Computed values

MgScB4 (Pmmm), neutral B vacancy (site 2 of 2), 24-atom cell, from the pure elements | PBEsol | defect formation energy 2.72 eV
ST12 Ge, (001) surface, H-capped slab of thickness 10.5 Å | r²SCAN | calculated smallest direct gap 1.641 eV
Zr2TaC2N (#139) | PET-MAD-S 1.6 (machine-learned potential) | VRH shear modulus G 150.0 GPa | polycrystalline Young's modulus (Hill) 366.8 GPa | stiffness matrix element C11 396.1 GPa | stiffness matrix element C12 187.2 GPa | stiffness matrix element C13 63.68 GPa | stiffness matrix element C33 562.4 GPa
wurtzite GaN (P63mc), neutral Ga vacancy, 36-atom cell, N-rich | r²SCAN (remark: doubtful: it includes the strain energy of another functional's geometry) | defect formation energy 5.93 eV